First-principles data

* low-density a-InGaZnO₄ (ρ = 5.53 g/cm³), O atom (neighbours Ga at 1.98 Å (which has 5 O), Zn at 2.03 Å (4 O), Zn at 2.07 Å (4 O), In at 2.17 Å (6 O); 2.48 Å from the defect) at interstitial H (charge 0; as H on metal; nearest metals Zn at 1.7 Å, Zn at 1.7 Å, Ga at 3.0 Å, Zn at 3.3 Å and In at 3.4 Å): LAK on r2SCAN geometries (remark: a learned potential made the glass; the structure isn't a minimum in HSE06; this form is never the stable one in HSE06) oxygen-17 isotropic hyperfine coupling (HFC) -41.5 MHz, ¹⁷O hyperfine tensor eigenvalue closest to zero -24.3 MHz, intermediate-magnitude principal value of the ¹⁷O hyperfine tensor -24.8 MHz, principal value of A(¹⁷O) with the largest magnitude -75.3 MHz
* amorphous In-Ga-Zn-O (In:Ga:Zn = 1:3:2), O atom (neighbours Ga at 1.92 Å (which has 4 O), Ga at 1.92 Å (3 O), Zn at 2.00 Å (4 O), Zn at 2.03 Å (5 O); 2.89 Å from the defect) at an O vacancy (charge +1; the missing O was bonded to 1 In, 1 Ga and 1 Zn; nearest metals Zn at 1.7 Å, Ga at 1.9 Å, In at 2.6 Å, Ga at 3.0 Å and Ga at 3.0 Å): HSE06 on r2SCAN geometries (remark: not checked against measurements; a learned potential made the glass; this form is never the stable one in HSE06) oxygen-17 isotropic hyperfine coupling (HFC) -51.0 MHz, ¹⁷O hyperfine tensor eigenvalue closest to zero -40.7 MHz, intermediate-magnitude principal value of the ¹⁷O hyperfine tensor -41.0 MHz, principal value of A(¹⁷O) with the largest magnitude -71.3 MHz
* amorphous In-Ga-Zn-O (In:Ga:Zn = 1:3:6), O atom (neighbours Ga at 1.83 Å (which has 4 O), Zn at 1.93 Å (3 O), In at 2.07 Å (5 O); 3.49 Å from the defect) at an O vacancy holding one H (charge 0; as H on metal; the missing O was bonded to 1 In, 1 Ga and 2 Zn; nearest metals Zn at 1.7 Å, Zn at 1.9 Å, Ga at 2.2 Å, In at 2.3 Å and Zn at 2.8 Å): DFT (r2SCAN) (remark: not checked against measurements; a learned potential made the glass; it may ionize in a larger cell; this form is never the stable one in HSE06) oxygen-17 isotropic hyperfine coupling (HFC) -27.7 MHz, ¹⁷O hyperfine tensor eigenvalue closest to zero -21.4 MHz, intermediate-magnitude principal value of the ¹⁷O hyperfine tensor -21.6 MHz, principal value of A(¹⁷O) with the largest magnitude -40.0 MHz
* amorphous Ga₂O₃ (a-Ga₂O₃), O atom (neighbours Ga at 1.86 Å (which has 4 O), Ga at 2.01 Å (4 O), Ga at 2.05 Å (5 O), Ga at 2.29 Å (4 O); 2.35 Å from the defect) at an O vacancy holding one H (charge 0; as H on metal; the missing O was bonded to 3 Ga; nearest metals Ga at 1.7 Å, Ga at 1.9 Å, Ga at 2.1 Å, Ga at 2.8 Å and Ga at 3.1 Å): HSE06 on r2SCAN geometries (remark: not checked against measurements; a learned potential made the glass; this form is never the stable one in HSE06) oxygen-17 isotropic hyperfine coupling (HFC) -218 MHz, ¹⁷O hyperfine tensor eigenvalue closest to zero -201 MHz, intermediate-magnitude principal value of the ¹⁷O hyperfine tensor -203 MHz, principal value of A(¹⁷O) with the largest magnitude -251 MHz
* non-crystalline Ga-Zn oxide of metal composition Ga:Zn = 5:1, O atom (neighbours Ga at 1.77 Å (which has 3 O), Ga at 1.89 Å (5 O); 2.58 Å from the defect) at an O vacancy holding one H (charge 0; as H on metal; the missing O was bonded to 3 Ga; nearest metals Ga at 1.7 Å, Ga at 1.8 Å, Ga at 2.4 Å, Ga at 3.4 Å and Ga at 3.7 Å): DFT (r2SCAN) (remark: not checked against measurements; a learned potential made the glass; this form is never the stable one in HSE06) oxygen-17 isotropic hyperfine coupling (HFC) -25.4 MHz, ¹⁷O hyperfine tensor eigenvalue closest to zero -0.7 MHz, intermediate-magnitude principal value of the ¹⁷O hyperfine tensor -1.7 MHz, principal value of A(¹⁷O) with the largest magnitude -74.0 MHz
* amorphous In-Ga-Zn oxide (In:Ga:Zn = 2:1:3), O atom (neighbours Ga at 1.85 Å (which has 3 O), Zn at 1.90 Å (3 O), Zn at 1.97 Å (4 O); 3.13 Å from the defect) at an O vacancy (charge +1; the missing O was bonded to 1 Ga and 2 Zn; nearest metals Ga at 1.7 Å, Zn at 2.0 Å, Zn at 2.1 Å, Zn at 3.0 Å and Ga at 3.5 Å): LAK on r2SCAN geometries (remark: not checked against measurements; a learned potential made the glass; this form is never the stable one in HSE06) oxygen-17 isotropic hyperfine coupling (HFC) -41.6 MHz, ¹⁷O hyperfine tensor eigenvalue closest to zero -29.6 MHz, intermediate-magnitude principal value of the ¹⁷O hyperfine tensor -30.0 MHz, principal value of A(¹⁷O) with the largest magnitude -65.3 MHz